Computed values

amorphous In-Ga-Zn-O (In:Ga:Zn = 1:1:2), O atom (bonded to 1 In, 1 Ga and 1 Zn; 3.11 Å from the defect) at an O vacancy (charge 0; the missing O was bonded to 2 In and 2 Zn; nearest metals Zn at 1.7 Å, In at 2.2 Å, In at 2.6 Å, Zn at 3.0 Å and Ga at 3.1 Å)
functional: r2SCAN
remark: not checked against measurements; a learned potential made the glass; with the core hole its sign may differ
ΔEB(O 1s, initial state) with respect to the pristine-film O average: 0.23 eV
initial-state O 1s core-level binding energy shift relative to the same atom in the defect-free structure: 0.36 eV